When BaCa₂ZnSi₂O₈ in P3̄m1 is calculated with DFT-PBEsol, the m_e* is 0.40 m0. When C₂H₆Cl₅SeTa in Cmc2₁ (under +3.38% shear between [001] and [100]) is calculated with DFT (LDA) (remark: doubtful), the m_e* is 3.76 m0. We ran DFT-PBEsol on Rb3KCu2Sb2 in Pm (remark: doubtful: the cells may differ in a second way, such as a distortion that only some of them made, so their differences needn't come from the stated change) and found that its m_e* is 0.45 m0. We ran DFT-HSE06 on Al₇AsSb₆ in I4̄m2 and found that its m_e* is 0.25 m0. We ran DFT-r2SCAN on ordered Hf₀.₅Zr₀.₅S₁.₇₅Se₀.₂₅ in P3m1 (uniaxial strain ε = +2% along [0001]) and found that its m_e* is 0.68 m0. We ran vdW-DF-C09 on CrFCl₂ in Immm (under biaxial strain of +2% in the (001) plane) and found that its m_e* is 0.92 m0. When palmierite-type strontium orthovanadate ((101̄0)-plane biaxial strain: +2%, cell clamped out of plane) is calculated with DFT-r2SCAN (remark: doubtful), the m_e* is 2.21 m0. We ran DFT-r2SCAN on Pb₃Mg₃SSe₅ in P3m1 and found that its m_e* is 0.39 m0. When Ag2ZrCl6 in R-3 is calculated with rev-vdW-DF2 (remark: doubtful), the m_e* is 1.48 m0. When CdGeZn₂O₄ in P2/m is calculated with DFT-PBEsol, the m_e* is 0.48 m0. We ran SOGGA11 on arsenic anhydride in P6₃/mmc and found that its m_e* is 0.70 m0. When C₁₃H₁₀N₄O₅ in C2 is calculated with DFT (LDA) (remark: doubtful), the m_e* is 3.57 m0. When K₆OSe₂ in P3̄m1 is calculated with DFT-PBEsol, the m_e* is 0.29 m0. We ran DFT-r2SCAN on CaZrSeO₆ in P312 and found that its m_e* is 0.57 m0. We ran DFT-PBEsol on ZnIn₄P₄Se in R3m (at the lattice parameters of ZnIn₄P₄S) and found that its m_e* is 0.06 m0. We ran HSEsol+SOC on Na5PO4Te in P4/nmm and found that its m_e* is 0.37 m0. When Ca₂Cu₂ZnO₂S₂ in I4/mmm is calculated with DFT-PBEsol, the m_e* is 0.22 m0. We ran r2SCAN+rVV10 on Pb₃As₂O₈ in C2/m and found that its m_e* is 0.84 m0. We ran DFT-r2SCAN on pseudobrookite-type dialuminium titanium pentaoxide (under biaxial strain of +2.4% in the (001) plane) and found that its m_e* is 3.01 m0. We ran r2SCAN+rVV10 on PbBi₂S₄ in R3̄m and found that its m_e* is 0.24 m0. We ran DFT-PBEsol on Sb₂SSe₂ in Cc and found that its m_e* is 0.34 m0. When Mg₆Te₅Se in C2/m (under +1.2% shear between [001] and [010]) is calculated with DFT-r2SCAN (remark: doubtful), the m_e* is 0.24 m0. When vacancy-ordered double perovskite potassium chlorostannate in Fm3̄m is calculated with DFT-r2SCAN, the m_e* is 0.48 m0. When GaSeS in P1̄ is calculated with r2SCAN+D3(BJ), the m_e* is 0.22 m0.